Calculated properties

Task: estimate the r2SCAN+rVV10 result for Ag₂SeTe₂ (P1̄, #2).
Answer: Fermi-level DOS including spin-orbit effects 0.16 per eV per atom

Q: What does DFT-r2SCAN give for La₃PtSn₃ (C2/m, #12)?
A: The Fermi-level DOS including spin-orbit effects is 0.53 per eV per atom.

Task: estimate the DFT-r2SCAN result for Al₄Pu (Imma, #74).
Answer: Fermi-level DOS including spin-orbit effects 0.79 per eV per atom

Q: What does DFT-r2SCAN give for Fe₂Pt₃W (P4/mmm, #123)?
A: The Fermi-level DOS including spin-orbit effects is 0.47 per eV per atom and the E_coh with spin-orbit coupling is 5.66 eV atom⁻¹.

Q: What does DFT-r2SCAN give for Mg₈Pd₂Sn₃ (Cmmm, #65)?
A: The Fermi-level DOS including spin-orbit effects is 0.29 per eV per atom.

Task: estimate the DFT-r2SCAN result for AuMg₂Sr (Cmcm, #63).
Answer: Fermi-level DOS including spin-orbit effects 0.50 per eV per atom

Task: estimate the DFT-r2SCAN result for CuNiPdPt (P4mm, #99).
Answer: Fermi-level DOS including spin-orbit effects 0.77 per eV per atom

Q: What does DFT-r2SCAN give for La8Ir3PdAu4 (R-3m)?
A: The Fermi-level DOS including spin-orbit effects is 0.55 per eV per atom.

Task: estimate the DFT-r2SCAN result for Ti4VIr3 (Pmmm).
Answer: Fermi-level DOS including spin-orbit effects 0.54 per eV per atom and E_coh with spin-orbit coupling 6.09 eV atom⁻¹

Q: What does r2SCAN+rVV10 give for Ca3YbSb3 (Cc)?
A: The Fermi-level DOS including spin-orbit effects is 0.90 per eV per atom.

Q: What does DFT-r2SCAN give for CrNi₂Pt (P4/mmm, #123)?
A: The Fermi-level DOS including spin-orbit effects is 0.88 per eV per atom and the E_coh with spin-orbit coupling is 4.60 eV atom⁻¹.

Task: estimate the DFT-r2SCAN result for IrLa₂Pd₃Si₄ (P4̄m2, #115).
Answer: Fermi-level DOS including spin-orbit effects 0.51 per eV per atom

Q: What does DFT-r2SCAN give for Hf4Ru3Ir (I4/mmm)?
A: The Fermi-level DOS including spin-orbit effects is 0.42 per eV per atom and the E_coh with spin-orbit coupling is 6.99 eV atom⁻¹.

Task: estimate the DFT-r2SCAN result for CoCuSn₄ (C2/c, #15).
Answer: Fermi-level DOS including spin-orbit effects 0.37 per eV per atom

Task: estimate the DFT-r2SCAN result for Hf5ZrZn6 (Immm).
Answer: Fermi-level DOS including spin-orbit effects 0.22 per eV per atom and E_coh with spin-orbit coupling 3.96 eV atom⁻¹

Task: estimate the DFT-r2SCAN result for C₃Mo₂Sn₃Zr₄ (C2/c, #15).
Answer: Fermi-level DOS including spin-orbit effects 0.52 per eV per atom